Simulation summary

With rev-vdW-DF2, we obtain for CH3CC adsorbed on Al-terminated D023-ZrAl3(110) a net charge of the adsorbed species by Bader analysis of -2.24 e, a ΔWF on adsorption, 1.47 nm² per adsorbate of -0.15 eV and a largest harmonic frequency of the adsorbed species of 2985 cm^-1.